DFT results

Formula, Space group, Case, Method, Energy relative to the unstrained cell [meV/atom], "Mean in-plane stress, positive in tension [GPa]"
Sc2AsSb, "R-3m, No. 166", biaxially strained by -0.75% in the (10-10) plane, PET-OMAD-S (machine-learned potential), 0.972, -0.922